Calculated properties

We ran PBEsol ΔSCF on r2SCAN+rVV10 geometries on a surface Ir atom (bonded to 9 Ir, and to Cl of the adsorbate; 1.2 Å below the adsorbate-free surface's top heavy atom) beside intact adsorbed SiH3Cl on (2×2)-O_fcc/Ir(111) at θ_O = 0.25 (θ = 0.98 nm⁻²) (remark: its lab check passed, but had no case like this; at best metastable, as a reacted form is lower) and found that its EB(Ir 4f7/2) (EF = 0, calibrated to one experimental line) is 60.37 eV and its iridium 4f7/2 core-electron binding energy shift (ΔCEBE) from the same level in the substrate is -0.44 eV.